lanthanum aluminum germanide in #194; r2SCAN+SOC; average DOS within approximately ±0.4 eV of the Fermi level: 0.401 states/eV per atom